DFT results

## Rh4ZnGe2 (P4/mmm, no. 123)
PBEsol results
compression modulus: 211 GPa

## Cs2CaH2F2 (I4/mmm, no. 139)
PBEsol results
static εr: 8.5

## Hf2N2S (P-3m1, no. 164)
r²SCAN results
minimum optical phonon frequency ω_min at the Γ point (imaginary modes negative): 122.5 cm⁻¹
isotropic average of the lattice thermal conductivity tensor at room temperature: 14.36 W m⁻¹ K⁻¹
lattice thermal conductivity κ⊥ (normal to c) at room temperature: 17.03 W m⁻¹ K⁻¹
c-axis lattice thermal conductivity at room temperature: 9.008 W m⁻¹ K⁻¹
lattice thermal conductivity (κxx + κyy + κzz)/3 at room temperature with one isotope per element: 14.55 W m⁻¹ K⁻¹

## strontium metasilicate (Pm-3m, no. 221)
LDA results
minimum optical phonon frequency ω_min at the Γ point (imaginary modes negative): 253.5 cm⁻¹